Task: estimate the SevenNet-0 (machine-learned potential) result for rhombohedral NaScTe₂ (R3m, rhombohedral).
Answer: ΔH_f -1.17 eV atom⁻¹

Q: What does GGA-PBEsol give for tetragonal ordered Mg₁.₅Zn₀.₅Au (P4/mmm, tetragonal)?
A: The ħω_p (directional average) is 7.650 eV, the Drude plasma frequency for light polarized in the basal plane is 8.020 eV, the intraband plasma energy for polarisation parallel to the c axis is 6.850 eV, the orientationally averaged ρλ figure of merit is 10.23 10⁻¹⁶ Ω m², the ρλ figure of merit for basal-plane transport is 9.547 10⁻¹⁶ Ω m² and the ρ_0λ along c is 11.93 10⁻¹⁶ Ω m².